Simulation summary

Sc2ZrO (Cmmm), (100) surface, 7.2 Å film by DFT-LDA -> density of states within about 0.2 eV of the Fermi level 1.120 states/eV per atom
HfIrRhSn (I4̄m2, #119) by MACE-MPA-0 (machine-learned potential) -> bulk modulus 198 GPa
Y₃Al (Pm3̄m, #221), (311)-oriented surface, film thickness 8.5 Å by HSE06 hybrid DFT -> density of states within about 0.2 eV of the Fermi level 0.947 states/eV per atom
Ti₄Mo₄C₃N₅ (P3m1, #156), substitutional W on the Mo site (W_Mo) (site 2 of 4), x_W = 25% by SG4 -> density of states within about 0.4 eV of the Fermi level 0.502 states/eV per atom